First-principles data

With HSE06-D3(BJ)//r2SCAN+rVV10, we obtain for the etch step SOCl2(g) → Cl (on 2 In) + SOCl (on 1 In and 1 O), with the surface's In-O parted (SOCl2 breaking its S-Cl bond) on pristine bixbyite In2O3(111) (1.78 nm² cell) a theoretical Eg of the thin slab before reaction, surface states included of 2.35 eV, an E_HOMO − E_vac of the slab before reaction of -7.22 eV, a slab LUMO energy vs. vacuum before the reaction step of -4.87 eV, a theoretical band gap of the thin slab at the transition state, including surface states of 2.39 eV and a theoretical post-reaction thin-slab bandgap (products adsorbed, surface states included) of 2.40 eV.